DFT results

Q: What does HSE06 give for substitutional As on a threefold-coordinated Ge site with three Ge neighbors near the GeO$_{2}$/Ge(001) interface (1.4 Å on the germanium side of interface no. 2) (remark: one site in one model; not checked against measurements)?
A: The passivation reaction energy (negative if exothermic) exchanging atoms with grey As and Ge (Fermi level at mid-gap of Ge) is -0.64 eV.